Simulation summary

Crystal; System; Method; Remark; Energy difference between final and initial states, E_f − Ei [eV]
N3≡Ga• dangling bond near the SiO2/GaN(1-100) interface; 0.7 Å into the GaN from interface 1, total charge 0, reaction: Ga• + H2 → Ga-H + H; LC-ωPBE; "one path at one site in one model; the end was held apart, and is no minimum; not checked against measurements"; 0.81
single O vacancy near where Al2O3 meets the As-terminated (001) face of In0.5Ga0.5As; 1.8 Å into the amorphous Al2O3 from interface 1, the upper As-terminated (001) face of In0.5Ga0.5As against Al2O3, total charge +1, reaction: H in the O vacancy → the vacancy + H on a nearby anion; HISS; "one path at one site in one model; an end point may not be fully relaxed; may include a change elsewhere in the stack; the path dips below its end; not checked against measurements"; 0.78
silicon dangling bond back-bonded to three oxygen atoms near the interface of SiO2 with Si0.75Ge0.25(110) coherently strained to Si; 4.3 Å into the amorphous SiO2 from interface 2, total charge 0, reaction: Si• + H2 → Si-H + H; r2SCAN+rVV10; "one path at one site in one model; the reactants have a lower arrangement; the products have a lower arrangement; the same calculation in HSE06 missed its lab check"; 0.17
a Ga dangling bond (backed by three N) near the interface of Si3N4 on the polar faces of GaN; 0.6 Å into the GaN from interface 1, the Ga face, (0001), of GaN against Si3N4, total charge 0, reaction: Ga-H + HF → Ga-F + H2; RPBE; "one path at one site in one model; not checked against measurements"; -0.84
threefold-coordinated Si atom (C_3≡Si•) near the interface of SiO2 on polar 4H-SiC faces; 0.8 Å into the 4H-SiC from interface 1, the Si face, (0001), of 4H-SiC against SiO2, total charge 0, reaction: Si-H → bare Si + H in a nearby bond; hybrid DFT (HSE06); "one path at one site in one model; the bonds that change differ from those named; an end point may not be fully relaxed; the path dips below its end; the reactants have a lower arrangement; this method missed its lab check"; 2.14
O-vacancy defect near the interface of an amorphous SiO2 film on amorphous InGaZnO4 (model #2); 1.8 Å into the amorphous SiO2 from interface 1, total charge +1, reaction: among the atoms of Si-H-Si, a step that breaks In-O, In-O, Zn-O, O-Si and Si-H and forms In-O, In-O, Si-Si and O-H; DFT (r2SCAN); "one path at one site in one model; the products have a lower arrangement; not checked against measurements"; 1.78
a regular In-O bond near the interface of amorphous HfO2 on amorphous InGaZn4O7; 0.7 Å into the amorphous InGaZn4O7 from interface 2, total charge 0, reaction: among the atoms of In-O + H2O, a step that breaks Zn-O, O-Hf, Hf-O, Hf-O and O-H and forms In-O, Zn-O, Hf-O and O-H; r2SCAN+rVV10; "one path at one site in one model; not checked against measurements"; 0.01
regular Si-O bond near the interface of monoclinic HfO2(001) on amorphous SiO2; 0.6 Å into the amorphous SiO2 from interface 1, total charge 0, reaction: Si-O + H2 → Si-H + H-O; hybrid DFT (HSE06); "one path at one site in one model; the bonds that change differ from those named; may include a change elsewhere in the stack; not checked against measurements"; 1.03
N3≡Ga• dangling bond near the HfO2/GaN(0001) interface; 0.7 Å into the GaN from interface 1, the Ga face, (0001), of GaN against HfO2, total charge 0, reaction: Ga• + H2 → Ga-H + H; r2SCAN+rVV10; "one path at one site in one model; the end was held apart, and is no minimum; the released atom ends up bonded, not free; not checked against measurements"; 0.81
an N dangling bond (backed by two Si) near the interface of Si3N4 on the polar faces of Al0.25Ga0.75N; 2.7 Å into the amorphous Si3N4 from interface 1, the metal face, (0001), of Al0.25Ga0.75N against Si3N4, total charge 0, reaction: N• + H2 → N-H + H; HISS; "one path at one site in one model; the dangling bond's spin starts on another atom; the released atom ends up bonded, not free; not checked against measurements"; -1.78
Si DB with Si_2O backbonding near the HfSiO4/Si(001) interface; 0.6 Å into the Si from interface 2, the lower (001) face of Si against HfSiO4, total charge 0, reaction: Si• + HF → Si-F + H; hybrid DFT (HSE06); "one path at one site in one model; the released atom ends up bonded, not free; an end point may not be fully relaxed; the path dips below its start; not checked against measurements"; -0.65
an O vacancy near the interface of SiO2 on Si(001); 0.0 Å into the Si from interface 1, total charge 0, reaction: Si-Si + HF → Si-F + H-Si; RPBE; "one path at one site in one model; an end point may not be fully relaxed; the path dips below its start; the path dips below its end; the reactants have a lower arrangement; not checked against measurements"; 0.09